First-principles data

compound	symmetry	system	functional	remark	result
TaHf<sub>5</sub>C<sub>4</sub>N<sub>2</sub>	#164	-	PBEsol	-	density of states within about 0.4 eV of the Fermi level 0.194 states/eV per atom
Ti<sub>4</sub>Mn<sub>3</sub>Rh intermetallic	#47	Cu incorporated on the Mn sublattice (Cu<sub>Mn</sub>) (site 1 of 2), 1 in 12	r2SCAN	doubtful	density of states within about 0.4 eV of the Fermi level 0.696 states/eV per atom; spin polarisation near the Fermi level -52.29 %; net spin moment of the cell 4.005 μB; largest spin moment on one atom 1.562 μB
4H-NbSe<sub>2</sub>	-	-	rev-vdW-DF2	-	density of states within about 0.4 eV of the Fermi level 0.745 states/eV per atom
Mg<sub>2</sub>Ni<sub>3</sub>In<sub>3</sub> intermetallic	#193	Ge incorporated on the In sublattice (Ge<sub>In</sub>), 1 in 12	BLYP	-	density of states within about 0.4 eV of the Fermi level 0.376 states/eV per atom
NaCl-type SnAs	-	neutral As vacancy (V<sub>As</sub>), 32-atom cell	PBEsol	-	density of states within about 0.4 eV of the Fermi level 0.418 states/eV per atom
calcium iridium palladium germanide (Ca<sub>2</sub>Ir<sub>3</sub>PdGe<sub>4</sub>)	#115	-	BEEF-vdW	-	density of states within about 0.4 eV of the Fermi level 0.533 states/eV per atom
La<sub>8</sub>FeGa<sub>2</sub> intermetallic	#2	-	PBEsol	-	density of states within about 0.4 eV of the Fermi level 0.997 states/eV per atom
PuPt<sub>5</sub> intermetallic	#216	Ni incorporated on the Pt sublattice (Ni<sub>Pt</sub>) (6-fold site), 1 in 20	LDA	not the ground state	density of states within about 0.4 eV of the Fermi level 1.808 states/eV per atom; spin polarisation near the Fermi level 62.19 %; net spin moment of the cell 15.43 μB; largest spin moment on one atom 4.388 μB
TiTa<sub>2</sub>W<sub>5</sub> intermetallic	#139	neutral Ti vacancy (V<sub>Ti</sub>), 32-atom cell	r2SCAN	-	density of states within about 0.4 eV of the Fermi level 0.736 states/eV per atom
cadmium tin telluride (CdSn<sub>2</sub>Te<sub>3</sub>)	#139	neutral Cd vacancy (V<sub>Cd</sub>), 30-atom cell	PBEsol	-	density of states within about 0.4 eV of the Fermi level 0.296 states/eV per atom
La<sub>3</sub>Pd intermetallic	#63	-	r2SCAN	-	density of states within about 0.4 eV of the Fermi level 1.279 states/eV per atom
strontium copper oxide (SrCu<sub>2</sub>O<sub>3</sub>)	#65	Co incorporated on the Cu sublattice (Co<sub>Cu</sub>), 8.33% Co	r2SCAN	doubtful: the cells may be in different spin or electronic states, so their differences needn't come from the stated change	density of states within about 0.4 eV of the Fermi level 0.210 states/eV per atom; spin polarisation near the Fermi level 16.57 %; net spin moment of the cell 1.617 μB; largest spin moment on one atom 1.907 μB
Zr3AlC2 MAX phase	P63/mmc	Pb substituting for Zr (6-fold site), 1 in 18	r2SCAN+SOC	-	density of states within about 0.4 eV of the Fermi level 0.321 states/eV per atom
tantalum nickel platinum silicide (Ta<sub>4</sub>NiPt<sub>3</sub>Si<sub>4</sub>)	#215	-	PBEsol	-	density of states within about 0.4 eV of the Fermi level 0.866 states/eV per atom
Ti2NbPd	P4/mmm	neutral Nb vacancy, 32-atom cell	mBEEF	-	density of states within about 0.4 eV of the Fermi level 1.064 states/eV per atom
MnAuCu6	P-6m2	-	HSE06	not the ground state	density of states within about 0.4 eV of the Fermi level 0.261 states/eV per atom; spin polarisation near the Fermi level 0.82 %; largest spin moment on one atom 4.415 μB